Computed values

intermetallic Nb₅Pt [C2/m, No. 12] by DFT-r2SCAN (remark: without LO-TO splitting) → highest Γ-point phonon frequency 244 cm-1